tetragonal AlZn₂AgSe₄ in I4̄2m, (100) face, 8.6 Å film; HSE06 hybrid DFT; ionization potential 6.3 eV
orthorhombic TaZn₂N₃ in Cmc2₁, (100) face, 14.6 Å film; SCAN; ionization potential 5.7 eV
tetragonal BaLi₂SiTe₄ in I4̄2m, (100) face, 11.2 Å film; HSE06 hybrid DFT; ionization potential 6.0 eV
tetragonal Ga₂CuAsTe₂ in I4̄m2, (100) face, 4.2 Å film; HSE12s; ionization potential 4.7 eV
trigonal Sc₂S₃ in P3̄m1, 2D slab, 1 layer; HSE06+D3; ionization potential 7.8 eV
trigonal AuPt₂Te₃ in P3̄m1, (0001) face, 5.1 Å film; r2SCAN meta-GGA; ionization potential 5.1 eV
NaCl, (001) face, 14.0 Å film; r2SCAN meta-GGA; ionization potential 7.0 eV [observed: NaCl (Fm-3m): ionisation energy 8.54 eV (photoelectric threshold)]
tetragonal Zn₃Mg₂Te₅ in I4̄m2, (100) face, 6.6 Å film; HSE06 hybrid DFT; ionization potential 5.8 eV
4H-Ge, (101̄1) face, 4.2 Å film, hydrogen-capped; WC; ionization potential 4.9 eV
tetragonal ZnHg₂Cd₂Se₅ in I4̄m2, (100) face, 4.2 Å film; DFT (PBEsol); ionization potential 5.4 eV
tetragonal CdAs₂ in P4₁2₁2, (001) face, 20.6 Å film; r2SCAN meta-GGA; ionization potential 4.7 eV
tetragonal ZnAgPO₄ in I4̄, (100) face, 5.1 Å film; HSEsol; ionization potential 7.9 eV
monoclinic HgK₂Te₂ in C2/m, (001) face, 8.4 Å film; PBEsol+D3; ionization potential 4.0 eV
rhombohedral TlKI₂ in R3̄m, (112̄0) face, 12.3 Å film; mTASK; ionization potential 5.5 eV
Al5As3Sb2 in Cm, (010) surface, 8.3 Å film; PBEsol+D3; ionization potential 5.0 eV
monoclinic CdAg₂SiSeTe₃ in Cm, (010) face, 8.8 Å film; HSE06 hybrid DFT; ionization potential 5.8 eV